Simulation summary

We ran DFT-PBEsol on YbAl2Si2 (space group P-3m1) and found that its atomic volume is 19.5 Å3/atom. We ran DFT-PBEsol on WMoRhCo5 (space group Amm2) and found that its atomic volume is 11.6 Å3/atom. When BeIn2GeN4 (space group I-42m) is calculated with SevenNet-0 (machine-learned potential), the atomic volume is 12.6 Å3/atom. When Sc2Ge2O7 (space group Fd-3m) is calculated with DFT-r2SCAN, the atomic volume is 10.1 Å3/atom.